Computed values

Q: What does RPBE//r2SCAN+rVV10 give for the reaction HF(g) → HF(surface, split or whole) on F-containing a-SiO2 with 4.1 HF/nm² adsorbed (rearranged structure) (1.45 nm² cell) (remark: not checked against measurements; a rebuilt layer, which a real surface needn't reach; one patch of a glass that a learned potential made)?
A: The mean energy change of the reaction on going from zero to this coverage is -0.50 eV and the mean energy change of the reaction on going from 2.8 nm⁻² to this coverage is -0.49 eV.

Q: What does rev-vdW-DF2//r2SCAN+rVV10 give for the etch step (*Si)3SiF + FNO(g) → (*Si)2SiF2 + *Si(NO) (FNO breaking the Si-Si back bond) on Si(111):F with one F per top Si (1.15 nm² cell) (remark: r2SCAN+rVV10 missed its lab check on barriers; a lower path may exist; a structure isn't fully relaxed; the path was followed in a higher electronic state)?
A: The transition-state energy relative to the separated reactants is -0.27 eV.

Q: What does r2SCAN+rVV10//rev-vdW-DF2 give for the reaction Ru(cymene)* + O* → Ru(cyclo[C(C(CH3)2)CHCHC(CH3)CHCH])* + OH* on Ru(0001) (cymene: p-cymene) (remark: this method puts whole depositions too far uphill)?
A: The reaction energy relative to isolated adsorbed species, without coadsorbate interactions is 0.14 eV.

Task: estimate the ωB97M-V//ωB97X-D3(BJ) result for Cl loss from WF3Cl2⁺ to give WF3Cl⁺ in the gas phase (remark: not checked against measurements).
Answer: dissociation energy D_0 3.03 eV

Q: What does PBEsol ΔSCF on r2SCAN geometries give for Ga replacing Hf (Ga(Hf)) in ZrHfO4 (Pc) (polar orthorhombic phase, Hf and Zr in alternate (001) planes, charge -1, atom: O with 1 Hf at 2.03 Å and 2 Zr at 2.03 to 2.14 Å, 2.7 Å from the defect) (remark: such values missed their lab check)?
A: The O 1s core-level shift relative to the same site in the perfect crystal is -0.61 eV and the O 1s core-level binding energy shift relative to the average over O sites in the perfect crystal is -0.38 eV.

Q: What does r2SCAN+rVV10 give for HCl on β-Si3N4(0001) (6.0 Si-H/nm², 6.0 NH/nm²) (coverage 0.67 per nm², intact)?
A: The shortest donor-H-to-acceptor distance in Cl-H···N hydrogen bonds from the adsorbate is 1.84 Å and the largest Δd(Cl-H) on adsorption is 0.050 Å.

Task: estimate the rev-vdW-DF2 result for an ordered monolayer of the thiol C8H18S (R-SH → RS* + ½ H2, R = octyl) on bare (110)-oriented tungsten surface (4.04 molecules per nm², 2 per cell) (remark: not checked against measurements).
Answer: average reaction energy per adsorbate (uncoated surface and gas as reference, negative = favourable) -2.99 eV, energy change per unit area on reaction of the gas with the uncoated surface (negative if energy is released) -12.1 eV/nm² and substrate work function before coating 5.07 eV

Task: estimate the RPBE//r2SCAN+rVV10 result for the reaction Al(OCH3)* + F* + CH3OH(g) → Al(OCH3)2* + HF(g) at a top Al atom (originally bonded to 3 O and 3 F) on fluorinated α-Al2O3(0001) with 15.3×10¹⁴ F/cm² (1.37 nm² cell) (remark: not checked against measurements; a state may be metastable).
Answer: reaction energy of ligand uptake 0.72 eV

Task: estimate the LAK on r2SCAN geometries result for a Zn atom (bonded to 4 O at 1.87 to 2.13 Å) in amorphous InGaZnO4 (cooled at 3 K/ps) (defect-free, quenched sample 2) (remark: such values missed their lab check; a learned potential made the glass).
Answer: ⁶⁷Zn quadrupolar coupling constant C_Q 28.1 MHz

Q: What does RPBE//r2SCAN+rVV10 give for the reaction Hf(acac)3* + F* + Hacac(g) → Hf(acac)4* + HF(g) at the added Hf atom (originally bonded to 6 F) on HfF4(100) with one added HfF4 unit (1.52 nm² cell) (remark: not checked against measurements; a state may be metastable; crowded by its periodic images)?
A: The reaction energy of ligand uptake is 1.30 eV.

Q: What does DD-r2SCAN give for Na on Mg's site in MgO (Fm-3m) (in its lowest form at each charge) (remark: not checked against measurements)?
A: The V_rel (q = 0) is 6.0 Å^3.

Q: What does r2SCAN-D4//PBE0-D3(BJ) give for the gas-phase reaction Ge(iPrCp)2 → Ge(iPrCp) + iPrCp (remark: not checked against measurements)?
A: The BDE at 298 K is 248.4 kJ/mol.